{"formula": "HfTe2", "sg": "I4/mmm", "xc": "r2SCAN+rVV10", "average volume per atom [Å3/atom]": 25.7}
{"formula": "VZr3Ti2N6", "sg": "P-3m1", "xc": "r²SCAN", "average volume per atom [Å3/atom]": 10.6}
{"formula": "BaLa2Co", "sg": "R3m", "xc": "BEEF-vdW", "average volume per atom [Å3/atom]": 37.4}
{"formula": "V3Al", "sg": "Pm-3n", "xc": "HSE06", "remark": "doubtful", "average volume per atom [Å3/atom]": 13.5}
{"formula": "LaAuSe2", "sg": "Pnnm", "xc": "PET-OMat-S+D3(BJ) (machine-learned potential)", "average volume per atom [Å3/atom]": 27.4}
{"formula": "ordered Rb0.5Cs0.5IS3", "sg": "Pm", "xc": "r²SCAN", "average volume per atom [Å3/atom]": 33.3}
{"formula": "Sc3HfZn4", "sg": "P4/mmm", "xc": "HSE06", "average volume per atom [Å3/atom]": 18.6}
{"formula": "Li4CuNBrCl", "sg": "Imm2", "case": "+0.5% biaxial strain in the (010) plane", "xc": "r²SCAN", "average volume per atom [Å3/atom]": 16.5}
{"formula": "AgSbSe2S", "sg": "Cmc21", "xc": "GGA-PBEsol", "average volume per atom [Å3/atom]": 23.1}
{"formula": "KSrBiI6", "sg": "P312", "xc": "WC", "average volume per atom [Å3/atom]": 47.4}
{"formula": "GaB3N2Sb2", "sg": "Imm2", "xc": "rev-vdW-DF2", "average volume per atom [Å3/atom]": 16.7}
{"formula": "La4Ag3Zn", "sg": "P4/mmm", "case": "at 8 GPa", "xc": "AM05", "average volume per atom [Å3/atom]": 23.3}